| crystal | system | functional | remark | result |
|---|---|---|---|---|
| PdCu3 on Ge(001) | - | r²SCAN with HSE06 band edges | this method failed its lab check | electron barrier 0.59 eV; hole barrier 0.07 eV |
| Al (110) (Fm-3m) on top of SrAl4O7 (001) (C2/c) | - | r²SCAN+rVV10 with HSE06 band edges | this method failed a lab check: a barrier's change between two metals on one substrate | electron barrier 1.61 eV; hole barrier 3.99 eV |
| Ga (010)/zircon-structured HfSiO4 (101) interface | - | r²SCAN+rVV10 with HSE06 band edges | - | electron barrier 2.61 eV |
| YSi/Si (110) Schottky contact, with interfacial In | - | r²SCAN with HSE06 band edges | this method failed its lab check | electron barrier 0.60 eV; hole barrier 0.52 eV |
| Si(110)/MoSi2(001) heterointerface with Se atoms occupying Si sites | 1.59×10¹⁴ atoms/cm² | HSE | an idealized interface; the same calculation in r2SCAN failed its lab check | electron barrier 0.58 eV; hole barrier 0.57 eV |
| WS2 monolayer contacted by CoSi2 (110) | - | r²SCAN+rVV10 with HSE06 band edges | this method failed a lab check: a barrier's change between two contacts, against spectra | electron barrier 0.846 eV; hole barrier 1.22 eV |
| YGa6/GaP (100) Schottky contact | - | r²SCAN with HSE06 band edges | this method failed its lab check | electron barrier 0.81 eV; hole barrier 1.42 eV |
| Ni (001)/orthorhombic perovskite-structured LaInO3 (100) interface | - | r²SCAN+rVV10 with HSE06 band edges | - | electron barrier 1.42 eV |
| YbIn (110) (Pm-3m) on top of GaP (110) (F-43m) | - | r²SCAN+rVV10 with HSE06 band edges | this method failed a lab check: a barrier's change between two metals on one substrate | electron barrier 1.03 eV; hole barrier 1.18 eV |
| Ir (001)/spinel-structured ZnAl2O4 (001) interface | - | r²SCAN+rVV10 with HSE06 band edges | - | electron barrier 2.86 eV |
| Ni2B/Si (100) Schottky contact | - | r²SCAN with HSE06 band edges | this method failed its lab check | electron barrier 0.55 eV; hole barrier 0.57 eV |
| P4/mmm TaRu(101) on Pnma ThSe2(100) | - | r²SCAN+rVV10 with HSE06 band edges | this method failed a lab check: a barrier's change between two metals on one substrate | electron barrier -0.14 eV; hole barrier 1.19 eV |
| ErMg (100) (Pm-3m) on top of AlGaN2 (100) (Pmc2_1) [wurtzite (11-20)] | - | r²SCAN+rVV10 with HSE06 band edges | this method failed a lab check: a barrier's change between two metals on one substrate; 4f levels left out | electron barrier 2.00 eV; hole barrier 2.39 eV |
| Au2Bi on Si(111) | - | r²SCAN with HSE06 band edges | this method failed its lab check | electron barrier 0.81 eV; hole barrier 0.31 eV |
| Pm-3m TbHg(111) on R-3m B6O(10-11) | - | r²SCAN+rVV10 with HSE06 band edges | this method failed a lab check: a barrier's change between two metals on one substrate; 4f levels left out | electron barrier 0.68 eV; hole barrier 2.12 eV |
| Pt (001)/Al2O3 (0001) (corundum type) interface | - | r²SCAN+rVV10 with HSE06 band edges | - | electron barrier 5.88 eV |
| TaIr3 (110) (Pm-3m) on top of ScAl3N4 (010) (Cm) [wurtzite (11-20)] | - | r²SCAN+rVV10 with HSE06 band edges | this method failed a lab check: a barrier's change between two metals on one substrate | electron barrier 2.52 eV; hole barrier 2.52 eV |
| HfRh/GaN (10-10) Schottky contact | - | r²SCAN with HSE06 band edges | this method failed its lab check | electron barrier 0.62 eV; hole barrier 2.53 eV |
| amorphous Si2Ta2O9 on Si3Ge | - | r²SCAN with hybrid band edges | a learned potential made the glass; this method failed its lab check | electron barrier 1.018 eV; hole barrier 4.824 eV |
| PtBi2/H-terminated diamond (100) Schottky contact | - | r²SCAN with HSE06 band edges | this method failed its lab check | electron barrier 4.94 eV; hole barrier 0.36 eV |
| HfxSi1−xO2 (x = 0.7) on a MoSe2 monolayer substrate | - | r²SCAN with hybrid band edges | a learned potential made the glass; this method failed its lab check | electron barrier 1.999 eV; hole barrier 3.102 eV |
| VN (100) (Fm-3m) on top of LaLuO3 (100) (Pnma) | - | r²SCAN+rVV10 with HSE06 band edges | this method failed a lab check: a barrier's change between two metals on one substrate | electron barrier 3.04 eV; hole barrier 3.51 eV |
| LaSi/AlAs (110) Schottky contact | - | r²SCAN with HSE06 band edges | this method failed a lab check: a barrier's change between two contacts on one III–V crystal; this method failed a lab check: a barrier's change between two nitrides or other such compounds on Si or Ge | electron barrier 1.25 eV; hole barrier 0.75 eV |
| ScPt3 (100) (Pm-3m) on top of Ce2N2Se (01-11) (P-3m1) | - | r²SCAN+rVV10 with HSE06 band edges | this method failed a lab check: a barrier's change between two metals on one substrate | electron barrier 0.58 eV; hole barrier 1.29 eV |
| TiSe/4H-SiC (000-1) Schottky contact | - | r²SCAN with HSE06 band edges | this method failed its lab check | electron barrier 1.55 eV; hole barrier 1.59 eV |
| Ti2AlN/In2AsP (001) Schottky contact | - | r²SCAN with HSE06 band edges | this method failed a lab check: a barrier's change between two contacts on one III–V crystal; this method failed a lab check: a barrier's change between two nitrides or other such compounds on Si or Ge | electron barrier -0.11 eV; hole barrier 0.86 eV |
| Al0.7Er0.3O1.5 on a GaAs substrate | - | r²SCAN with hybrid band edges | a learned potential made the glass; this method failed its lab check; 4f levels left out | electron barrier 2.06 eV; hole barrier 3.333 eV |
| PtIn2/AlAs (001) Schottky contact | - | r²SCAN with HSE06 band edges | this method failed its lab check | electron barrier 1.01 eV; hole barrier 0.99 eV |
| Nb5Si3 on Si(001), with segregated W | - | r²SCAN with HSE06 band edges | this method failed its lab check | electron barrier 0.47 eV; hole barrier 0.65 eV |
| Ag (111)/BN (0001) (layered boron nitride type) interface | - | r²SCAN+rVV10 with HSE06 band edges | - | electron barrier 3.00 eV |
| P4/mcc TaTe4(100) on Pnma CaSc2O4(001) | - | r²SCAN+rVV10 with HSE06 band edges | this method failed a lab check: a barrier's change between two metals on one substrate | electron barrier 2.65 eV; hole barrier 2.55 eV |
| ZrSe3 monolayer contacted by RhTe2 | - | r²SCAN+rVV10 with HSE06 band edges | this method failed a lab check: a barrier's change between two contacts, against spectra | electron barrier 0.545 eV; hole barrier 0.679 eV |